[HISS] Au-Ag-Zn-Al compound Au4AgZn2Al in No. 166, neutral aluminum on the silver site, supercell size: 32 atoms: density of states N(E) averaged over approximately EF ± 0.4 eV = 0.203 states/eV per atom
[GGA-PBEsol] Ti-Nb-Al compound Ti2NbAl9 in No. 71, neutral nitrogen at an interstitial site, supercell size: 36 atoms: density of states N(E) averaged over approximately EF ± 0.4 eV = 0.318 states/eV per atom
[GGA-PBEsol] Sr4Au5Ge3 in Cm, Zn substituting for Au (site 4 of 5), 1 in 15: density of states N(E) averaged over approximately EF ± 0.4 eV = 0.345 states/eV per atom
[LDA] Mn-Pd-Ni compound MnPd6Ni in No. 123: density of states N(E) averaged over approximately EF ± 0.4 eV = 1.439 states/eV per atom, spin polarization around the Fermi energy = -13.54 %, max. atomic spin moment ms = 3.814 Bohr magnetons
[HSE] Be-Zr compound Be17Zr2 in No. 166, substitutional yttrium impurity at the zirconium site, on 1 of 4 sublattice sites: density of states N(E) averaged over approximately EF ± 0.4 eV = 0.138 states/eV per atom
[r²SCAN] Pd-Au-In compound Pd5AuIn2 in No. 139 (remark: doubtful): density of states N(E) averaged over approximately EF ± 0.4 eV = 0.462 states/eV per atom
[r²SCAN+SOC] η2-AlCu, substitutional indium impurity at the copper site (site 3 of 3), on 1 of 15 sublattice sites: density of states N(E) averaged over approximately EF ± 0.4 eV = 0.219 states/eV per atom
[rev-vdW-DF2] MgRh4Zn2In in P4/mmm: density of states N(E) averaged over approximately EF ± 0.4 eV = 0.584 states/eV per atom
[rVV10] TaW3S4Se4 in Cm: density of states N(E) averaged over approximately EF ± 0.4 eV = 0.296 states/eV per atom
[HSEsol] anti-ThCr2Si2-type La2BiO2, substitutional selenium impurity at the oxygen site, on 1 of 10 sublattice sites: density of states N(E) averaged over approximately EF ± 0.4 eV = 0.153 states/eV per atom
[HSE] tin germanide Sn5Ge9 in No. 8, neutral tin vacancy defect (site 2 of 5), supercell size: 42 atoms: density of states N(E) averaged over approximately EF ± 0.4 eV = 0.176 states/eV per atom
[HSE] strontium rhodium cobalt silicide Sr2RhCoSi2 in No. 115: density of states N(E) averaged over approximately EF ± 0.4 eV = 0.381 states/eV per atom, G_Hill = 30.11 GPa, Hill Young's modulus EH = 71.66 GPa, elastic modulus C11 = 142.0 GPa, elastic modulus C12 = 28.65 GPa, elastic modulus C13 = 17.21 GPa